c-silicon, substitutional vanadium atom, q = -1, 2 unpaired spins | r2SCAN meta-GGA | distance from V to Si (the 4 nearest Si) 2.43 Å | stretching force constant between V and Si (the 4 nearest Si) 8.0 eV/Å²